Computed values

Se3 Te1 Zr2, Vac_{Te}^0 center in a sheet, 36 atoms per supercell by DFT (PBEsol) => calculated widest gap near the Fermi level 0.308 eV, calculated gap between filled and empty levels 0.000 eV
Mo2 S8 Ta1 Zr1 in #187, Vac_{S}^0 center (site 3 of 4), 36 atoms per supercell by rev-vdW-DF2 (remark: doubtful: the cells may differ in a second way, such as a distortion that only some of them made, so their differences needn't come from the stated change) => density of states within about 0.4 eV of the Fermi level 0.378 states/eV per atom